- rhombohedral La$_{3}$MgZn$_{4}$ (space group R-3m), (10-10) surface plane, 4.4 Å thin film: DFT (PBEsol) (remark: doubtful) DOS within ~0.2 eV of E$_{F}$ 1.098 states/eV per atom
- InAl2AsSb2 (space group Imm2), (010) surface, 12.9 Å film: WC computed VBM–CBM gap 0.70 eV
- orthorhombic CaCuIn$_{2}$ (space group Cmcm), Zr substituting for Ca (Zr$_{Ca}$), on 1 of 8 sublattice sites: hybrid DFT (HSE06) DOS within ~0.4 eV of E$_{F}$ 0.299 states/eV per atom
- monoclinic Ga$_{2}$In$_{2}$S$_{3}$Se (space group Cm), 2D sheet, thickness 1 layer: HSE06+D3 computed VBM–CBM gap 2.80 eV
- monoclinic AsHRb$_{2}$Zn (space group P2$_{1}$/m), (100) surface plane, 13.4 Å thin film: r²SCAN+SOC computed VBM–CBM gap 1.73 eV
- orthorhombic scandium oxychloride (space group Pmmn), 2D sheet, layer count 3: HSE06+D3 valence band maximum below the vacuum level 9.31 eV
- orthorhombic AsScSe (space group Pnma), (001) surface plane, 4.5 Å thin film: hybrid DFT (HSE06) electron affinity (EA) 4.95 eV
- monoclinic AsPd$_{3}$Se (space group C2/m): DFT (PBEsol) smallest interatomic separation 2.381 angstrom
- tetragonal MgN$_{2}$Zr (space group I4$_{1}$/amd), (110) surface plane, 4.7 Å thin film: DFT (PBEsol) E$_{surf}$ 2.96 J/m2
- tetragonal Ir$_{4}$La$_{2}$Si$_{3}$V (space group P-4m2), Ge substituting for Si (Ge$_{Si}$) (5-fold site), on 1 of 9 sublattice sites: HISS DOS within ~0.4 eV of E$_{F}$ 0.360 states/eV per atom, DOS spin polarization near E$_{F}$ -8.79 %, largest single-site spin moment (m$_{max}$) 1.829 μB
- antifluorite magnesium silicide: PET-OMat-S (machine-learned potential) isotropic aggregate V$_{P}$ 7.871 km/s, polycrystalline shear wave velocity 4.818 km/s, Debye temperature derived from elastic moduli 569.5 K; vs experiment: Debye temperature = 450 K (300 K)
- rhombohedral hafnium disulphide (space group R-3m), 2D sheet, thickness 1 layer: r²SCAN+D3(BJ) electron affinity (EA) 5.05 eV
- trigonal AuGa$_{3}$Sc$_{2}$ (space group P3m1), neutral Sc antisite on the Au site (Sc$_{Au}$), 36-atom host supercell: DFT (PBEsol) DOS within ~0.4 eV of E$_{F}$ 0.440 states/eV per atom
- monoclinic CaCu$_{2}$O$_{4}$Sb$_{2}$Se$_{2}$ (space group C2/m), Bi substituting for Sb (Bi$_{Sb}$), on 1 of 8 sublattice sites: rVV10 DOS within ~0.4 eV of E$_{F}$ 0.450 states/eV per atom
- rhombohedral Li$_{2}$O$_{6}$SiTe (space group R3): DFT (LDA) computed maximum bandgap in the neighbourhood of the Fermi energy 3.606 eV, computed energy gap between occupied and unoccupied states 3.606 eV
- monoclinic AlGa$_{2}$Li$_{3}$O$_{6}$ (space group C2/m): MS1 computed maximum bandgap in the neighbourhood of the Fermi energy 5.041 eV, computed energy gap between occupied and unoccupied states 5.041 eV
- tetragonal As$_{2}$Mn$_{3}$O$_{2}$Sr$_{2}$ (space group I4/mmm), (100) surface plane, 5.8 Å thin film: DFT (r2SCAN) DOS within ~0.2 eV of E$_{F}$ 0.486 states/eV per atom, DOS spin polarization near E$_{F}$ 8.32 %, largest single-site spin moment (m$_{max}$) 4.073 μB
- Ba2AgZn3Sb4 (space group C222), Sn substituting for Sb (site 1 of 3), 1 in 12: DFT (PBEsol) substitutional energy 0.08 eV
- trigonal CaCu$_{2}$S$_{2}$ (space group P-3m1), (11-20) surface plane, 3.8 Å thin film: DFT (r2SCAN) electron affinity (EA) 2.34 eV
- Ca2CrSbO6 (space group P21/c): WC (remark: doubtful: it includes the strain energy of another functional's geometry) heat of formation -2.34 eV/atom
- CaTi2O4-type magnesium aluminum oxide, Ti substituting for Al (Ti$_{Al}$), on 1 of 12 sublattice sites: DFT (r2SCAN) (remark: doubtful) computed maximum bandgap in the neighbourhood of the Fermi energy 3.185 eV
- PtCuPS2 (space group Cmc21), Co substituting for Pt, 1 in 6: DFT (r2SCAN) a-axis lattice constant 3.636 angstrom, lattice constant b 15.71 angstrom, lattice constant c 5.703 angstrom, ⟨d$_{NN}$⟩ (dopant site, 6-fold coordination) 2.295 angstrom, relative change in volume per atom -1.822 %
- hexagonal Bi$_{3}$In$_{2}$Sb (space group P-6m2): DFT (r2SCAN) mean atomic volume 30.5 A^3/atom
- tetragonal AlInN$_{4}$Sc$_{2}$ (space group P4mm), (110) surface plane, 4.5 Å thin film: r²SCAN+D3(BJ) valence band maximum below the vacuum level 4.02 eV
- monoclinic CaMg$_{2}$Zn$_{9}$ (space group C2/m), Hg substituting for Zn (Hg$_{Zn}$) (site 2 of 3), on 1 of 27 sublattice sites: DFT (LDA) DOS within ~0.4 eV of E$_{F}$ 0.281 states/eV per atom
- tetragonal Fe$_{4}$RuZr$_{5}$ (space group P4/mmm), (101) surface plane, 6.2 Å thin film: DFT (PBEsol) work function Φ 3.83 eV
- tetragonal CoGa$_{5}$ (space group I4/mcm), Cd substituting for Ga (Cd$_{Ga}$) (2-fold site), on 1 of 20 sublattice sites: BEEF-vdW DOS within ~0.4 eV of E$_{F}$ 0.491 states/eV per atom
- tetragonal InNb$_{2}$Rh$_{2}$Sb (space group I-42d), (110) surface plane, 6.5 Å thin film: hybrid DFT (HSE06) (remark: doubtful: it includes the strain energy of another functional's geometry) E$_{surf}$ 2.10 J/m2
- Li6CoO4 (space group P42/nmc), S substituting for O, 1 in 16: r²SCAN+rVV10 net spin magnetisation per cell 12 μB, largest single-site spin moment (m$_{max}$) 2.482 μB
- orthorhombic NiPdTi$_{2}$ (space group Cmmm): DFT (PBEsol) computed VBM–CBM gap 0.00 eV
- CuAl2-type dichromium boride, (101) surface plane, 11.4 Å thin film: DFT (r2SCAN) work function Φ 4.28 eV; vs experiment: Cr2B (phase not stated): work function = 2.58 eV (298 K)
- Hf3ZrO8 (space group P-42m): TM computed VBM–CBM gap 3.98 eV